Simulation summary

We ran r2SCAN+rVV10 on glassy ZnO-doped In₂O₃ (24.6 mol% ZnO) (remark: a learned potential made the glass; this method failed its lab check; its conductivities tend to be low) and found that its Allen-Feldman thermal conductivity at 300 K is 0.803 W/(m K) and its thermal diffusivity at 300 K is 0.318 mm²/s.
We ran HSE06 hybrid DFT on interstitial nitrogen (Nᵢ) in glassy Si₀.₄₂₈₆N₀.₅₇₁₄ (remark: this method missed its lab check in oxides; a learned potential made the glass; only 3 of 6 sites gave a value) and found that its standard deviation over sites of the vertical level above valence band (charge 0 to +1) is 0.18 eV.
We ran r2SCAN+rVV10 on glassy Te₅₆Se₂₇Si₁₇ (remark: a learned potential made the glass; this method failed its lab check; its conductivities tend to be low) and found that its Allen-Feldman thermal conductivity (600 K) is 0.121 W/(m K).
When glassy Hf₀.₅₇Si₀.₄₃O₁.₆₆N₀.₂₃ is calculated with r2SCAN+rVV10 (remark: a learned potential made the glass; this method failed its lab check; its conductivities tend to be low), the Allen-Feldman thermal conductivity at 300 K is 0.667 W/(m K) and the thermal diffusivity at 300 K is 0.298 mm²/s.
We ran r2SCAN+rVV10 on glassy Al₂O₃-Sc₂O₃ (molar ratio 75:25) (remark: a learned potential made the glass; this method failed its lab check; its conductivities tend to be low) and found that its Allen-Feldman thermal conductivity (100 K) is 0.567 W/(m K), its Allen-Feldman thermal conductivity (150 K) is 0.890 W/(m K), its Allen-Feldman thermal conductivity (200 K) is 1.13 W/(m K), its Allen-Feldman thermal conductivity (250 K) is 1.31 W/(m K), its Allen-Feldman thermal conductivity (400 K) is 1.61 W/(m K) and its Allen-Feldman thermal conductivity (500 K) is 1.70 W/(m K).
We ran r2SCAN with HSE06's shift on amorphous Sn50Al31In19 oxide (remark: a learned potential made the glass) and found that its refractive index at 633 nm is 1.971.
We ran r2SCAN with HSE06's shift on glassy Se₆₂Ge₃₈ (remark: a learned potential made the glass) and found that its refractive index at 1550 nm is 2.715.
When amorphous Si79N16H5 at 2.418 g/cm³ is calculated with r2SCAN+rVV10 (remark: a learned potential made the glass), the Cahill-Pohl minimum thermal conductivity at 300 K is 1.1 W/(m K), the Cahill-Pohl minimum thermal conductivity at high temperature is 1.4 W/(m K), the longitudinal speed of sound is 7.88 km/s and the transverse speed of sound is 4.52 km/s.